- (11-20) Cd2Zn3S3Se2 surface (space group No. 160), 8.0 Å film: PBEsol calculated minimum direct band gap 1.990 eV